First-principles data

Q: What does HSE06 ΔSCF on r2SCAN geometries give for an O atom (of a hydroxyl; neighbours Ga at 1.88 Å (which has 4 O), In at 2.17 Å (5 O); H at 0.983 Å; 0.98 Å from the defect) at an O vacancy holding two H (charge +2; as one H on metal and a hydroxyl; the missing O was bonded to 1 In and 2 Ga; nearest metals Ga at 1.9 Å, In at 1.9 Å, Ga at 3.1 Å, Ga at 3.2 Å and Ga at 3.6 Å) in amorphous In-Ga-Zn oxide (In:Ga:Zn = 2:3:1) (remark: a learned potential made the glass; includes a lasting rearrangement of the glass; without the cell's charged background, about 0.2 eV higher per unit of positive charge)?
A: The O 1s core-level shift (CLS) from the mean O binding energy in the pristine film is 1.50 eV.

Q: What does r2SCAN ΔSCF on HSE06 geometries give for an O atom (bonded to 1 Si at 1.67 Å and 2 Hf at 2.11 to 2.30 Å; 5.2 Å from the defect's centre; 3.2 Å into the amorphous HfSiO4 from the interface) at an O vacancy (charge +2; 2.8 Å into the amorphous HfSiO4 from the interface) in a stack of HfSiO₄/Si(001) stack (remark: atoms' shifts narrowly missed their lab check; one small model of the interface; a final state kept from drawing electrons into an empty level)?
A: The O 1s XPS peak shift toward higher binding energy from the average position inside the amorphous HfSiO₄ before the defect is introduced is 1.04 eV.

Task: estimate the HSE06 ΔSCF on r2SCAN geometries result for an O atom (of a hydroxyl; neighbours Zn at 2.02 Å (which has 4 O), In at 2.18 Å (6 O), In at 2.37 Å (6 O); H at 0.992 Å; 0.99 Å from the defect) at interstitial H (charge +1; as a hydroxyl; nearest metals Zn at 2.4 Å, In at 2.6 Å, In at 2.7 Å, In at 3.0 Å and In at 3.1 Å) in amorphous In-Zn-O with In:Zn = 5:1 (remark: a learned potential made the glass; without the cell's charged background, about 0.2 eV higher per unit of positive charge).
Answer: O 1s core-level shift (CLS) from the mean O binding energy in the pristine film 1.47 eV

Task: estimate the PBEsol ΔSCF on HSE06 geometries result for an O atom (bonded to 2 Si at 1.62 Å with an angle of 138°; 2.2 Å from the defect's centre; 1.8 Å into the amorphous SiO2 from the interface) at a Si dangling bond (backed by two O and one Si) with added Cl (charge 0; 1.8 Å into the amorphous SiO2 from the interface) in a stack of SiO₂ on Si₀.₇₅Ge₀.₂₅(110) pseudomorphic to Si (remark: atoms' shifts narrowly missed their lab check; one small model of the interface).
Answer: O 1s XPS peak shift toward higher binding energy from the average position inside the amorphous SiO₂ before the defect is introduced -0.46 eV, initial-state term of the O 1s XPS chemical shift, measured from the mean peak position within the amorphous SiO₂ layer of the model without the defect 0.18 eV and O 1s binding energy shift arising from final-state effects, relative to the average line inside the amorphous SiO₂ in the absence of the defect -0.64 eV

Q: What does HSE06 ΔSCF give for an O atom (bonded to 3 Al at 1.75 to 1.99 Å; 2.7 Å from the defect's centre; 1.3 Å into the amorphous Al2O3 from the interface) at an O vacancy with added H (charge +1; 0.9 Å into the amorphous Al2O3 from the interface) in a stack of a-Al₂O₃/β-Ga₂O₃(2̄01) (remark: atoms' shifts narrowly missed their lab check; one small model of the interface; the glass has partly ordered)?
A: The O 1s BE shift vs. the same atom without the defect is 0.56 eV.

Task: estimate the r2SCAN ΔSCF on HSE06 geometries result for an O atom (bonded to 3 Hf at 2.00 to 2.14 Å; 2.7 Å from the defect's centre; 5.0 Å into the amorphous HfO2 from the interface) at interstitial H (charge +1; 5.7 Å into the amorphous HfO2 from the interface) in a stack of a-HfO₂-coated a-InGa₃Zn₂O₈ (remark: atoms' shifts narrowly missed their lab check; one small model of the interface; includes a wider rearrangement of the stack).
Answer: O 1s BE shift vs. the same atom without the defect 0.39 eV

Q: What does HSE06 ΔSCF on r2SCAN+rVV10 geometries give for an O atom (bonded to S) of intact adsorbed MeSO3H on (1̄11)-oriented monoclinic ZrO₂ after surface hydroxylation (4.5 × 10¹⁴ OH/cm² in bridging sites) (adsorbed at an areal density of 0.75/nm²) (remark: not checked against measurements; at best metastable, as a reacted form is lower; a bond of the surface opens)?
A: The core-level O 1s binding-energy shift (relative to O bonded to S in gaseous MeSO3H, 1.43 Å from its heavy neighbour) is -1.49 eV.

Task: estimate the HSE06 ΔSCF on r2SCAN geometries result for In on Hf's site next to Ti on Hf's site in monoclinic HfO2 [P21/c] (charge -1, atom: O with 1 Ti at 1.83 Å, 1 Hf at 2.16 Å and 1 In at 2.17 Å, 1.8 Å from the defect) (remark: such values missed their lab check).
Answer: O 1s core-level shift relative to the same site in the perfect crystal -0.17 eV and O 1s BE shift referenced to the mean over O sites in the pristine host -0.43 eV

Q: What does PBEsol ΔSCF on HSE06 geometries give for an O atom (bonded to 2 Si at 1.64 to 1.65 Å with an angle of 134°; 2.5 Å from the defect's centre; 2.1 Å into the amorphous SiO2 from the interface) at an O vacancy (charge 0; 0.7 Å into the amorphous SiO2 from the interface) in a stack of SiO2 on Si0.5Ge0.5(001) strained to Si (remark: atoms' shifts narrowly missed their lab check; one small model of the interface; the alloy is an ordered stand-in)?
A: The O 1s BE shift vs. the same atom without the defect is -0.42 eV, the initial-state O 1s binding energy shift relative to the same atom in the defect-free structure is -0.01 eV and the final-state (screening) contribution to the O 1s binding energy shift relative to the same atom in the defect-free structure is -0.41 eV.

Task: estimate the r2SCAN ΔSCF on r2SCAN+rVV10 geometries result for an O atom (in C2H5O; bonded to C, and to 2 Y of the surface) of reacted EtOH (split into C2H5O (on Y) and H (on O)) on C-type (bixbyite) Y₂O₃(111) without adsorbates (adsorbed at an areal density of 0.52/nm²) (remark: not checked against measurements; other products may be lower).
Answer: core-level O 1s binding-energy shift relative to O bonded to H and C in gaseous EtOH -3.31 eV, initial-state part of the O 1s shift (relative to O bonded to H and C in gaseous EtOH) -0.82 eV and final-state (screening) part of the O 1s shift (relative to O bonded to H and C in gaseous EtOH) -2.49 eV

Q: What does HSE06 ΔSCF on r2SCAN geometries give for an O atom (neighbours Zn at 1.86 Å (which has 4 O), Zn at 1.95 Å (4 O), Zn at 1.99 Å (4 O), In at 2.45 Å (4 O); 3.61 Å from the defect) at an O vacancy with one H 2.1 Å away (charge -1; as H on metal; the missing O was bonded to 3 In; the metals nearest to the vacant site are In at 1.8 Å, In at 2.1 Å, In at 2.5 Å, In at 3.7 Å and In at 3.7 Å) in amorphous In-Ga-Zn oxide (In:Ga:Zn = 3:1:2) (remark: not checked against measurements; a learned potential made the glass; the structure isn't a minimum in HSE06; it may ionize in a larger cell; metals trap two of the electrons, and in HSE06 such forms are almost never as stable as charge +1; without the cell's charged background, about 0.2 eV higher per unit of positive charge)?
A: The O 1s core-level shift (CLS) from the mean O binding energy in the pristine film is -0.52 eV.

Q: What does LAK ΔSCF on r2SCAN geometries give for an O atom (neighbours In at 2.08 Å (which has 6 O), In at 2.09 Å (6 O), In at 2.19 Å (6 O); 2.63 Å from the defect) at interstitial H (charge -1; as H on metal; nearest metals In at 1.8 Å, Ga at 2.1 Å, In at 2.7 Å, In at 2.9 Å and In at 3.3 Å) in amorphous In-Ga-O with In:Ga = 3:1 (remark: not checked against measurements; a learned potential made the glass; usually not the lowest form at this charge; without the cell's charged background, about 0.2 eV higher per unit of positive charge)?
A: The O 1s core-level shift (CLS) from the mean O binding energy in the pristine film is -0.94 eV.

Task: estimate the r2SCAN ΔSCF result for the O atom (of those within 4 Å) whose 1s level changes most at an O vacancy (charge +2) in amorphous In-Zn-O with In:Zn = 1:2 (remark: not checked against measurements; a learned potential made the glass; without the cell's charged background, about 0.2 eV higher per unit of positive charge; some sites aren't minima in HSE06; some sites include a lasting rearrangement of the glass).
Answer: O 1s XPS binding-energy shift from the element's mean in the defect-free film (31-site average) 0.31 eV, shift in O 1s core-electron binding energy (ΔCEBE) from the O average of the film without defects, minimum of 31 sites -0.88 eV, E_b(O 1s, highest of 31 sites) − E_b(O 1s, defect-free film mean) 1.01 eV, chemical shift of the O 1s binding energy with respect to its average in the defect-free film, averaged over the 3 O atoms bound to 2 In and 1 Zn -0.06 eV, chemical shift of the O 1s binding energy with respect to its average in the defect-free film, averaged over the 8 O atoms bound to 2 In and 2 Zn 0.29 eV and chemical shift of the O 1s binding energy with respect to its average in the defect-free film, averaged over the 10 O atoms bound to 1 In and 3 Zn 0.45 eV

Q: What does r2SCAN ΔSCF on r2SCAN+rVV10 geometries give for an O atom (in C6H5CoO; bonded to C) of the adsorbed product of the step CoCp(CO)2 → Co(C5H5)(CO)* + CO* on bare Al(111) (coverage 0.91 per nm²) (remark: not checked against measurements; the product may have lower forms)?
A: The ΔE_B(O 1s) + Φ(adsorbate-free surface), relative to gaseous (C5H5)Co(CO)2, O bonded to C is -2.54 eV, the initial-state part of the O 1s shift (relative to O bonded to C in gaseous CoCp(CO)2, after adding the adsorbate-free surface's work function) is 0.19 eV and the final-state (screening) part of the O 1s shift (relative to O bonded to C in gaseous CoCp(CO)2, after adding the adsorbate-free surface's work function) is -2.73 eV.

Task: estimate the r2SCAN ΔSCF result for an O atom (neighbours Ga at 1.81 Å (which has 4 O), Zn at 1.83 Å (3 O), Zn at 1.96 Å (4 O); 2.87 Å from the defect) at an O vacancy (charge +2; the missing O was bonded to 1 In, 1 Ga and 1 Zn; nearest metals Zn at 2.4 Å, Ga at 2.8 Å, In at 2.9 Å, Ga at 3.1 Å and Ga at 3.2 Å) in a-In–Ga–Zn–O with cation ratio In:Ga:Zn = 1:2:1 (remark: not checked against measurements; a learned potential made the glass; without the cell's charged background, about 0.2 eV higher per unit of positive charge).
Answer: O 1s core-level shift (CLS) from the mean O binding energy in the pristine film 0.48 eV

Q: What does RPBE ΔSCF on r2SCAN+rVV10 geometries give for an O atom (bonded to 3 Ta of the surface) of reacted NO (split into N (on Ta) and O (on Ta)) on uncovered (110) face of tantalum (adsorbed at an areal density of 0.81/nm²) (remark: not checked against measurements; other products may be lower)?
A: The O 1s BE shift from O with 2 bonded H neighbors in H₂O vapor (WF of the adsorbate-free surface added) is -4.62 eV.

Task: estimate the PBEsol ΔSCF on HSE06 geometries result for an O atom (bonded to 2 Si at 1.61 to 1.62 Å with an angle of 124°; 5.2 Å from the defect's centre; 2.7 Å into the amorphous SiO2 from the interface) at an O vacancy (charge 0; 0.5 Å into the amorphous Al2O3 from the interface) in a stack of amorphous Al2O3 on amorphous SiO2 (remark: atoms' shifts narrowly missed their lab check; one small model of the interface; includes this model's interface dipole).
Answer: O 1s XPS peak shift toward higher binding energy from the average position inside the amorphous Al₂O₃ before the defect is introduced 0.50 eV, initial-state term of the O 1s XPS chemical shift, measured from the mean peak position within the amorphous Al₂O₃ layer of the model without the defect -0.02 eV and O 1s binding energy shift arising from final-state effects, relative to the average line inside the amorphous Al₂O₃ in the absence of the defect 0.52 eV

Task: estimate the LAK ΔSCF on r2SCAN geometries result for an O atom (neighbours Ga at 1.89 Å (which has 4 O), Zn at 2.08 Å (4 O), In at 2.15 Å (5 O), In at 2.18 Å (6 O); 2.64 Å from the defect) at an O vacancy holding one H (charge +1; as H on metal; the missing O was bonded to 2 In and 2 Zn; nearest metals Zn at 1.7 Å, Zn at 1.8 Å, In at 2.5 Å, In at 2.7 Å and Zn at 3.6 Å) in a-In–Ga–Zn–O with cation ratio In:Ga:Zn = 3:1:1 (remark: not checked against measurements; a learned potential made the glass; without the cell's charged background, about 0.2 eV higher per unit of positive charge).
Answer: O 1s core-level shift (CLS) from the mean O binding energy in the pristine film 0.68 eV

Task: estimate the PBEsol ΔSCF on r2SCAN+rVV10 geometries result for an O atom (in C5H5F3O2; bonded to H and C; donating an H bond to O) of reacted trifluoroacetylacetone (enol) (turned into C6H8F3O2 (with CH3 from the slab, on Si)) on α-cristobalite SiO2(101) with 2.4 OSiMe3 and 2.4 OH per nm² (coverage 0.61 per nm²) (remark: not checked against measurements; one of several forms of this termination; other products may be lower).
Answer: core-level O 1s binding-energy shift (relative to O bonded to H and C in gaseous Htfac) -1.49 eV

Q: What does PBEsol ΔSCF on r2SCAN+rVV10 geometries give for an O atom (in a molecule with no bond to the surface; bonded to C and Si; one of 3 alike) of intact adsorbed (3-aminopropyl)triethoxysilane on hydroxylated α-Al2O3(0001), with 15.3 bridging OH per nm² (coverage 0.73 per nm²) (remark: not checked against measurements)?
A: The core-level O 1s binding-energy shift (relative to O bonded to C and Si in gaseous APTES) is -0.16 eV.

Q: What does HSE06 ΔSCF on r2SCAN geometries give for an O atom (neighbours Zn at 1.93 Å (which has 4 O), Zn at 1.97 Å (4 O), Zn at 1.98 Å (4 O), Zn at 2.40 Å (4 O); 2.7 Å from the defect) at an O vacancy holding one H (charge +1; as H on metal; the missing O was bonded to 4 Zn; nearest metals Zn at 1.9 Å, Zn at 2.0 Å, Zn at 2.0 Å, Zn at 3.0 Å and Zn at 3.5 Å) in amorphous In-Zn-O with In:Zn = 1:3 (remark: not checked against measurements; a learned potential made the glass; without the cell's charged background, about 0.2 eV higher per unit of positive charge)?
A: The O 1s core-level shift (CLS) from the mean O binding energy in the pristine film is 0.16 eV.

Q: What does PBEsol ΔSCF on r2SCAN geometries give for the chlorine–lithium complex (Cl_O–Li_Ga) in beta-gallium oxide (charge -1, on the Ga site with 4 O at 1.84 to 1.87 Å and the O site with 3 Ga at 1.84 to 1.94 Å, atom: O with 2 Ga at 1.78 to 1.83 Å and 1 Li at 1.81 Å, 1.8 Å from the defect) (remark: such values missed their lab check)?
A: The O 1s core-level shift relative to the same site in the perfect crystal is -1.62 eV and the O 1s BE shift referenced to the mean over O sites in the pristine host is -1.51 eV.

Q: What does r2SCAN ΔSCF give for the fluorine–vacancy complex (F_O–V_Sc) in cubic scandium oxide [No. 206] (charge -2, on the Sc site with 6 O at 2.12 Å, atom: O with 3 Sc at 1.97 to 2.08 Å, 2.4 Å from the defect) (remark: such values missed their lab check)?
A: The O 1s core-level binding energy shift from the defect-free crystal is -1.20 eV, the initial-state contribution to the O 1s core-level shift relative to the perfect crystal is -1.15 eV and the final-state term of the O 1s CLS (referenced to the defect-free bulk) is -0.05 eV.

Q: What does PBEsol ΔSCF on HSE06 geometries give for an O atom (bonded to 3 Si at 1.76 to 1.86 Å; 3.6 Å from the defect's centre; 3.5 Å into the amorphous SiO2 from the interface) at an O vacancy (charge +2; 2.0 Å into the amorphous SiO2 from the interface) in a stack of SiO2 on 4H-SiC(11-20) (remark: atoms' shifts narrowly missed their lab check; one small model of the interface; atoms move off their sites; a final state kept from drawing electrons into an empty level)?
A: The O 1s BE shift vs. the same atom without the defect is 2.67 eV, the initial-state O 1s binding energy shift relative to the same atom in the defect-free structure is 3.58 eV and the final-state (screening) contribution to the O 1s binding energy shift relative to the same atom in the defect-free structure is -0.91 eV.

Q: What does HSE06 ΔSCF give for an O atom (bonded to 2 Si at 1.61 to 1.70 Å with an angle of 161°; 1.7 Å from the defect's centre; at the Si0.5Ge0.5/SiO2 interface at the channel's lower face) at a Si dangling bond (backed by one Ge, one O and one Si) (charge -1; at the Si0.5Ge0.5/SiO2 interface at the channel's lower face) in a stack of HfO₂/SiO₂ gate stack on Si₀.₅Ge₀.₅(001) biaxially strained to Si (remark: atoms' shifts narrowly missed their lab check; one small model of the interface; the alloy is an ordered stand-in)?
A: The O 1s core-level shift relative to the mean binding energy inside the defect-free amorphous SiO₂ on the channel's upper face is -2.29 eV.

Q: What does HSE06 ΔSCF on r2SCAN geometries give for a platinum-for-titanium substitution (Pt_Ti) in antiferrodistortive strontium titanate (charge 0, atom: O with 1 Ti at 1.94 Å, 1 Pt at 1.99 Å and 4 Sr at 2.66 to 2.89 Å, 2.0 Å from the defect) (remark: such values missed their lab check)?
A: The O 1s core-level shift relative to the same site in the perfect crystal is 0.47 eV and the O 1s BE shift referenced to the mean over O sites in the pristine host is 0.47 eV.

Task: estimate the PBEsol ΔSCF on r2SCAN+rVV10 geometries result for an O atom (in C3CoNO4; bonded to C and Co) of reacted Co(CO)3(NO) (split into C2CoNO3 (on Ir) and CO (on Ir and O)) on Ir(111) surface with a 1/4 ML (2×2) oxygen overlayer in fcc hollow sites (adsorbed at an areal density of 0.98/nm²) (remark: not checked against measurements; other products may be lower).
Answer: O 1s BE shift (after adding the work function of the surface without adsorbates, reference: O attached to C in Co(CO)₃(NO) vapor) -3.42 eV

Task: estimate the HSE06 ΔSCF on r2SCAN geometries result for an O atom (neighbours Ga at 1.89 Å (which has 4 O), Ga at 1.97 Å (4 O), Zn at 1.97 Å (4 O), Zn at 2.29 Å (4 O); 2.53 Å from the defect) at an O vacancy holding one H (charge +1; as H on metal; the missing O was bonded to 1 Ga and 3 Zn; nearest metals Zn at 1.7 Å, Zn at 2.0 Å, Ga at 2.1 Å, Zn at 2.9 Å and Ga at 3.4 Å) in amorphous Ga-Zn oxide (Ga:Zn = 1:1) (remark: not checked against measurements; a learned potential made the glass; without the cell's charged background, about 0.2 eV higher per unit of positive charge).
Answer: O 1s core-level shift (CLS) from the mean O binding energy in the pristine film -0.08 eV

Q: What does r2SCAN ΔSCF give for an O atom (of a hydroxyl; neighbours Zn at 2.00 Å (which has 4 O), Zn at 2.06 Å (4 O), Ga at 2.12 Å (3 O); H at 0.996 Å; 1.0 Å from the defect) at interstitial H (charge -1; as a hydroxyl; nearest metals Zn at 2.5 Å, Ga at 2.5 Å, Zn at 2.6 Å, Ga at 2.7 Å and Zn at 2.8 Å) in amorphous Ga-Zn-O with Ga:Zn = 1:2 (remark: a learned potential made the glass; it may ionize in a larger cell; metals trap two of the electrons, and in HSE06 such forms are almost never as stable as charge +1; without the cell's charged background, about 0.2 eV higher per unit of positive charge)?
A: The O 1s core-level shift (CLS) from the mean O binding energy in the pristine film is 0.95 eV.

Task: estimate the LAK ΔSCF on r2SCAN geometries result for an O atom (neighbours In at 2.13 Å (which has 6 O), In at 2.27 Å (6 O), In at 2.28 Å (6 O), In at 2.35 Å (6 O)) in a-In–Ga–Zn–O with cation ratio In:Ga:Zn = 4:1:1 (defect-free quenched configuration #5) (remark: not checked against measurements; a learned potential made the glass).
Answer: O 1s core-level shift (CLS) from the mean O binding energy in the pristine film 0.01 eV

Task: estimate the PBEsol ΔSCF on r2SCAN+rVV10 geometries result for an O atom (in C2H3O2; bonded to C, and to La of the surface; accepting an H bond from O; one of 2 alike) of reacted acetic acid (split into C2H3O2 (on La) and H (on O)) on hydroxyl-covered hexagonal La₂O₃(0001) bearing 10.0 OH groups per square nanometer (adsorbed at an areal density of 0.83/nm²) (remark: not checked against measurements; one of several forms of this termination; the surface is metastable, as it has a lower form; other products may be lower; a little less sure, as it converged slowly).
Answer: O 1s binding energy shift relative to O bonded to C in gas-phase AcOH -2.83 eV

Task: estimate the LAK ΔSCF on r2SCAN geometries result for an O atom (neighbours Zn at 1.90 Å (which has 5 O), Zn at 2.00 Å (4 O), In at 2.13 Å (5 O); 2.42 Å from the defect) at an O vacancy with one H 2.4 Å away (charge -1; as H on metal; the missing O was bonded to 2 Ga and 1 Zn; the metals nearest to the vacant site are Zn at 1.4 Å, Ga at 1.4 Å, Ga at 2.0 Å, Zn at 3.4 Å and Zn at 3.7 Å) in amorphous InGaZnO₄ cooled from the melt at 3 K/ps (remark: not checked against measurements; a learned potential made the glass; it may ionize in a larger cell; metals trap two of the electrons, and in HSE06 such forms are almost never as stable as charge +1; without the cell's charged background, about 0.2 eV higher per unit of positive charge).
Answer: O 1s core-level shift (CLS) from the mean O binding energy in the pristine film -1.19 eV